Computed values

| compound | symmetry | system | functional | remark | work function [eV] |
|---|---|---|---|---|---|
| FeCoNi | - | (001) film, about 11 Å thick (on the ordered crystal's own axes), with Mn for the outermost Fe | r2SCAN | - | 3.9 |
| TaPd | P4/nmm | (110) surface, 7.0 Å film | HSE06 | - | 4.5 |
| SrNiGe₃ (100) | I4mm, No. 107 | 4.3 Å film | PBEsol | - | 3.9 |
| CaPtGa | P-6m2 | (11-20) surface, 10.7 Å film | HISS | - | 3.6 |
| Sc₄FeGa₃ (110) | P4/mmm, No. 123 | 9.1 Å film | HSE06 | doubtful | 3.8 |
| BaGa₅ | - | (101̄0) thin film, about 8 Å thick, with Al for the outermost Ga | HSE06 | - | 4.1 |
| Rh₅Al | - | (101) thin film, about 11 Å thick ({331} on the underlying cubic axes), with Ir for the outermost Rh | mBEEF | - | 5.0 |
| ScMoB₂ (010) | Amm2, No. 38 | 8.1 Å film | HSE06 | - | 3.5 |
| TiRu₂Ge | - | (110) thin film, about 8 Å thick | PBEsol | - | 4.4 |
| V₁₁Co (001) | Immm, No. 71 | 12.3 Å film | LDA | - | 5.1 |
| Ag₂CuSbTe₄ (100) | I4̄2m, No. 121 | 12.4 Å film | PBEsol | - | 4.9 |
| PtB (platinum monoboride) | - | (100) thin film, about 8 Å thick, with Co for the outermost Pt | HSE12 | doubtful | 4.7 |